Computed values

* F6In2Ti (C2/m), (010) facet, 3.8 Å film: HSE06 CBM depth below vacuum 3.55 eV
* Ba2PdSn6 (P-3m1), (10-10) surface, 11.9 Å film: HSE12s (remark: doubtful) density of states within about 0.2 eV of the Fermi energy 0.266 states/eV per atom
* Sc3InGaN5 (Imm2), (010) surface, 9.0 Å film: PBEsol calculated band gap 0.92 eV
* Mg2CdHgTe4 (P3m1), (11-20) surface, 4.6 Å film: SOGGA E_vac − E_VBM 5.54 eV
* Al3GaN2Sb2 (Cmm2), Se on the Sb site (Se_Sb), 1 in 8: r²SCAN lattice constant a 6.342 angstrom, length of lattice vector b 8.277 angstrom, c 5.629 angstrom, doped-site bond distance d_avg, averaged over the 5 nearest neighbours 2.700 angstrom, per-atom volume change ΔV/V0 -2.184 %
* AlAs2B4P3 (R3m), neutral vacancy on the Al sublattice (V_Al), 70-atom cell, from the pure elements: LDA (remark: doubtful: it includes the strain energy of another functional's geometry) formation enthalpy 0.61 eV
* NbPd6Sc (P4/mmm), Pt on the Pd site (Pt_Pd) (next to 4 Nb and 8 Pd), 1 in 24: PBEsol density of states within about 0.4 eV of the Fermi energy 0.423 states/eV per atom
* ordered Si0.5Ge0.5O2 (Cmmm), (010) facet, 9.2 Å film: PBEsol+D3(BJ) calculated band gap 1.95 eV
* In3Pd2PtY3 (P-62m), (10-10) facet, 19.7 Å film: vdW-DF (remark: doubtful) density of states within about 0.2 eV of the Fermi energy 0.721 states/eV per atom
* CoHf6Zn2 (P-62m), Nb on the Hf site (Nb_Hf) (13-fold site), 16.7% Nb: PBEsol density of states within about 0.4 eV of the Fermi energy 1.061 states/eV per atom
* EuFe2Si2 (I4/mmm), (101) facet, 3.6 Å film: PBEsol surface energy σ 2.18 J m-2
* H2KN (P21212), (100) facet, 9.2 Å film: TASK E_vac − E_VBM 3.24 eV